Simulation summary

At the PBEsol level, the MnMoV2(110) surface (space group Fm-3m) (slab thickness = 4.2 Å) shows a surface energy per unit area of 3.0 J m⁻².
According to LDA, Ga2NP (space group Cm) has a calculated ε(lowest unoccupied) − ε(highest occupied) of 0.017 eV.
At the BLYP level, Pt2Hf3Sc (space group Pmc2_1) shows a density of states N(E) averaged over approximately EF ± 0.4 eV of 0.701 states/eV per atom.
According to LDA, Y2C (space group Fd-3m) has a density of states N(E) averaged over approximately EF ± 0.4 eV of 0.953 states/eV per atom.
At the r2SCAN level, the Ga_Ni defect (site 2 of 2) in nickel tungsten oxide (NiWO4) (space group C2/m) (1/4 substitution) shows a net spin magnetization integrated over the cell of 5 μB and a largest single-site spin moment (m_max) of 1.601 μB.
At the PET-OMAD-S (machine-learned potential) level, Ti4NbCN4 (space group I4/mmm) shows a G_Hill of 163.7 GPa, a polycrystalline Young's modulus (Hill) of 406.4 GPa, an elastic constant C11 of 471.6 GPa, an elastic constant C12 of 202.0 GPa, an elastic constant C13 of 109.3 GPa and an elastic constant C33 of 574.0 GPa.
At the N12 level, the PtTa(110) surface (space group Cmcm) (slab thickness = 5.4 Å) shows a density of states N(E) averaged over approximately EF ± 0.2 eV of 1.043 states/eV per atom.
At the r2SCAN level, N substituting for C in ScB2C (space group Pmma) (1 in 8) shows a density of states N(E) averaged over approximately EF ± 0.4 eV of 0.230 states/eV per atom.